Simulation summary

CCSD(T)//ωB97X-D3(BJ) predicts that cleavage of the GaF–H bond in gas-phase GaHF (remark: not checked against measurements) has a bond dissociation energy at 0 K of 0.81 eV.
PBE0-D3(BJ)//ωB97X-D3(BJ) gives the gas-phase dissociation HfCp2(NH2) → HfCp2 + NH2 (remark: not checked against measurements; a ground state's spin is unsure) a bond dissociation energy at 0 K of 4.43 eV.
B2GP-PLYP-D3(BJ)//ωB97X-D3(BJ) gives the gas-phase dissociation AlMe → Al + CH3 (remark: not checked against measurements) a bond dissociation energy at 0 K of 2.97 eV.
CCSD(T)//ωB97X-D3(BJ) predicts that the gas-phase dissociation InMe2(NCO) → InMe(NCO) + CH3 (remark: not checked against measurements) has a bond dissociation energy at 0 K of 2.69 eV.
r2SCAN-D4//ωB97X-D3(BJ) gives the gas-phase dissociation ZnH(OSiMe3) → ZnH + OSiMe3 (remark: not checked against measurements) a bond dissociation energy at 0 K of 4.40 eV.
ωB97M-V//ωB97X-D3(BJ) predicts that the gas-phase dissociation PMe2(OtBu) → PMe2 + OtBu (remark: not checked against measurements) has a bond dissociation energy at 0 K of 3.70 eV.
ωB97M-V//ωB97X-D3(BJ) gives the gas-phase dissociation Zr(NMe2) → Zr + NMe2 (remark: not checked against measurements; a ground state's spin is unsure; an atom's spin-orbit lowering may be too small) a bond dissociation energy at 0 K of 3.42 eV.
ωB97M-V//ωB97X-D3(BJ) gives the gas-phase dissociation Te(tBu)F → TeF + tBu (remark: not checked against measurements) a bond dissociation energy at 0 K of 2.09 eV.